According to r2SCAN+rVV10, a wurtzite Al0.67Sc0.33N(0001) film sandwiched between two Pt(111) electrodes under short-circuit boundary conditions (8 cation planes thick, ordered alloy with zigzag chains of the rarer cation, at +2% biaxial strain, fcc Pt strained to fit the film, abrupt single-domain model) (remark: the same calculation in HSE06 missed its lab check) has an n-type SBH (polarization away from the interface) of 1.60 eV, an electron Schottky barrier height with polarization pointing toward the interface of 1.70 eV, a Φp (P pointing away from the interface) of 1.18 eV and a Schottky barrier for holes ΦBp (P toward the contact) of 1.08 eV.
According to HSE06 band edges on the r2SCAN+rVV10 line-up, a short-circuited Ru(0001)/Hf0.5Zr0.5O2(111)/Ru(0001) capacitor with a polar Pca2_1 film (6 cation planes thick, ordered alloy, hcp Ru strained to fit the film, abrupt single-domain model, polarization counted from cubic fluorite, with Si in place of all the outermost cations at its top interface, polarized away from the top interface) (remark: this method missed its lab check; the film became distorted at an interface) has an n-type SBH (polarization away from the interface) of 2.12 eV, an electron Schottky barrier height with polarization pointing toward the interface of 2.40 eV, a Φp (P pointing away from the interface) of 3.54 eV and a Schottky barrier for holes ΦBp (P toward the contact) of 3.25 eV.